First-principles data

When a vacuum-separated HfO2 (111) slab containing 5 cation layers and constructed from the monoclinic structure (space group P21/c) (with 1 HCl taken up on each face per 49 Å² cell) is calculated with PBEsol on r2SCAN+rVV10 geometries (remark: not checked against measurements; sensitive to the arrangement of H), the magnitude of the difference between its faces' vacuum levels is 0.00 eV.
We ran LDA on r2SCAN+rVV10 geometries on a free-standing (110) film of 8 cation layers cut from polar orthorhombic (Pca21) Hf0.5Zr0.5O2 (polar axis c, Hf and Zr in alternate planes, with 1 NH3 taken up on each face per 37 Å² cell) (remark: not checked against measurements; sensitive to the arrangement of H) and found that its magnitude of the difference between its faces' vacuum levels is 0.01 eV.
When a free-standing (100) slab of polar orthorhombic (Pca21) ZrO2 with 6 cation layers (polar axis c, with 2 HF taken up on each face per 26 Å² cell) is calculated with LDA on r2SCAN+rVV10 geometries (remark: not checked against measurements; sensitive to the arrangement of H), the magnitude of the difference between its faces' vacuum levels is 0.00 eV.